First-principles data

crystal & symmetry & method & mixing enthalpy with respect to C2/m Ga$_{2}$O$_{3}$ and C2/m Al$_{2}$O$_{3}$ [meV/atom] \\
\hline
AlGa3O6 & Cm & PBE & 1.250 \\